{"compound": "wurtzite GaN", "space_group": "P63mc", "system": "interstitial Rh (Rh_i), charge +2, spin 1/2, about Cs symmetry", "method": "DD-PBE0 on HSE06 geometries", "net spin magnetization summed over all Ga sites [electrons]": 0.04, "net spin magnetization summed over all N sites [electrons]": 0.30, "net spin magnetization summed over all Rh sites [electrons]": 0.65}